PdRb2As2 (Cmcm), H_i defect by the study of a defect (r2SCAN+rVV10, against HSE06's band edges) => defect formation enthalpy at mid-gap EF under the growth conditions most favourable to the defect 1.40 eV
ThK2S3 (C2/m), H_i defect by the study of a defect (r2SCAN+rVV10, against HSE06's band edges) => defect formation enthalpy at mid-gap EF under the growth conditions most favourable to the defect 1.54 eV
Sn2Cs2O3 (I2_13), H_i defect by the study of a defect (r2SCAN, against HSE06's band edges) => defect formation enthalpy at mid-gap EF under the growth conditions most favourable to the defect 1.55 eV
Zr6BeI12 (R-3), H_i defect by the study of a defect (r2SCAN+rVV10, against HSE06's band edges) => defect formation enthalpy at mid-gap EF under the growth conditions most favourable to the defect 0.44 eV
Pb2O5S (C2/m), H_i defect by the study of a defect (r2SCAN, against HSE06's band edges) => defect formation enthalpy at mid-gap EF under the growth conditions most favourable to the defect 0.73 eV
Cs2SiS3 (C2/m), H_i defect by the study of a defect (r2SCAN+rVV10, against HSE06's band edges) => defect formation enthalpy at mid-gap EF under the growth conditions most favourable to the defect 1.51 eV
Ca3Sb2 (Pnma), Na_Ca defect by the study of a defect (r2SCAN+rVV10, against HSE06's band edges) => defect formation enthalpy at mid-gap EF under the growth conditions most favourable to the defect 0.60 eV
spinel Sc2CdS4, P_S defect by the study of a defect (r2SCAN, against HSE06's band edges, with one trapped carrier's self-interaction removed) => defect formation enthalpy at mid-gap EF under the growth conditions most favourable to the defect 1.68 eV
SnZnAs2P12 (Pnma), H_i defect by the study of a defect (r2SCAN, against HSE06's band edges) => defect formation enthalpy at mid-gap EF under the growth conditions most favourable to the defect 1.59 eV
ZnCdTe2 (I-42d), H_i defect by the study of a defect (r2SCAN, against HSE06's band edges) => defect formation enthalpy at mid-gap EF under the growth conditions most favourable to the defect 1.99 eV
ThSnI6 (P-31c), In on Sn's site by the study of a defect (r2SCAN+rVV10, against HSE06's band edges) => defect formation enthalpy at mid-gap EF under the growth conditions most favourable to the defect 0.18 eV, emission peak energy 1.45 eV, classical capture barrier 0.92 eV
defect chalcopyrite CdAl2S4 (I-4), P on S's site by the study of a defect (r2SCAN, against HSE06's band edges) => defect formation enthalpy at mid-gap EF under the growth conditions most favourable to the defect 1.39 eV
Th5O6Se4 (I4/mmm), La_Th defect by the study of a defect (r2SCAN, against HSE06's band edges) => defect formation enthalpy at mid-gap EF under the growth conditions most favourable to the defect -0.01 eV
Rb2CuRhCl6 (P-3m1), interstitial H by the study of a defect (r2SCAN+rVV10, against HSE06's band edges) => defect formation enthalpy at mid-gap EF under the growth conditions most favourable to the defect 1.56 eV, E_f(H_i⁺, EF = E_VBM) 0.99 eV
Be3K2Te4 (C222), Sb_Te defect by the study of a defect (r2SCAN+rVV10, against HSE06's band edges) => defect formation enthalpy at mid-gap EF under the growth conditions most favourable to the defect 0.57 eV
ZnCs2I4 (P2_1/m), Te_I defect by the study of a defect (r2SCAN+rVV10, against HSE06's band edges) => defect formation enthalpy at mid-gap EF under the growth conditions most favourable to the defect 1.35 eV
Cs2NaSbCl6 double perovskite (Fm-3m), interstitial H by the study of a defect (r2SCAN+rVV10, against HSE06's band edges) => defect formation enthalpy at mid-gap EF under the growth conditions most favourable to the defect 2.09 eV, E_f(H_i⁺, EF = E_VBM) 0.15 eV
Al4Te3S3 (Cm), P_S defect by the study of a defect (r2SCAN+rVV10, against HSE06's band edges, with one trapped carrier's self-interaction removed) => defect formation enthalpy at mid-gap EF under the growth conditions most favourable to the defect 0.57 eV
ScCuSe2 (C2/m), H_i defect by the study of a defect (r2SCAN, against HSE06's band edges) => defect formation enthalpy at mid-gap EF under the growth conditions most favourable to the defect 1.98 eV, defect formation energy of the +1 hydrogen interstitial at the valence band edge with respect to gaseous H2 1.21 eV
vacancy-ordered double perovskite PtRb2Br6, H_i defect by the study of a defect (r2SCAN+rVV10, against HSE06's band edges, with one trapped carrier's self-interaction removed) => defect formation enthalpy at mid-gap EF under the growth conditions most favourable to the defect 1.31 eV
LuLaS3 (Pnma), H_i defect by the study of a defect (r2SCAN, against HSE06's band edges) => defect formation enthalpy at mid-gap EF under the growth conditions most favourable to the defect 1.56 eV
Lu2CaO4 (Pnma), H_i defect by the study of a defect (r2SCAN+rVV10, against HSE06's band edges) => defect formation enthalpy at mid-gap EF under the growth conditions most favourable to the defect 1.02 eV, defect formation energy of the +1 hydrogen interstitial at the valence band edge with respect to gaseous H2 -1.63 eV
SnThS4 (I4_1/a), Ga_Sn defect by the study of a defect (r2SCAN+rVV10, against HSE06's band edges) => defect formation enthalpy at mid-gap EF under the growth conditions most favourable to the defect 0.64 eV, emission peak energy 0.85 eV, classical capture barrier 0.32 eV
Cu2CaS2 (P-3m1), P_S defect by the study of a defect (r2SCAN, against HSE06's band edges) => defect formation enthalpy at mid-gap EF under the growth conditions most favourable to the defect 0.93 eV
PdSeO4 (C2/c), As_Se defect by the study of a defect (r2SCAN, against HSE06's band edges) => defect formation enthalpy at mid-gap EF under the growth conditions most favourable to the defect 0.01 eV
La2SeS2 (Pnma), H_i defect by the study of a defect (r2SCAN, against HSE06's band edges) => defect formation enthalpy at mid-gap EF under the growth conditions most favourable to the defect 0.98 eV
TaS2Cl2 (C2/m), interstitial H by the study of a defect (r2SCAN+rVV10, against HSE06's band edges) => defect formation enthalpy at mid-gap EF under the growth conditions most favourable to the defect 1.40 eV, E_f(H_i⁺, EF = E_VBM) 1.64 eV
AgTmPo2 (P-42_1m), Va_Po defect by the study of a defect (r2SCAN+rVV10, against HSE06's band edges) => defect formation enthalpy at mid-gap EF under the growth conditions most favourable to the defect 2.58 eV
Re4Te3Se5 (P1), H_i defect by the study of a defect (r2SCAN+rVV10, against HSE06's band edges) => defect formation enthalpy at mid-gap EF under the growth conditions most favourable to the defect 1.86 eV
KSmSe2 (R-3m), interstitial H by the study of a defect (r2SCAN+rVV10, against HSE06's band edges) => defect formation enthalpy at mid-gap EF under the growth conditions most favourable to the defect 1.78 eV
CsSbSe2 (P2_1/c), Sn_Sb defect by the study of a defect (r2SCAN+rVV10, against HSE06's band edges, with one trapped carrier's self-interaction removed) => defect formation enthalpy at mid-gap EF under the growth conditions most favourable to the defect 0.36 eV
Zn2SrAs2 (P-3m1), H_i defect by the study of a defect (r2SCAN, against HSE06's band edges) => defect formation enthalpy at mid-gap EF under the growth conditions most favourable to the defect 1.55 eV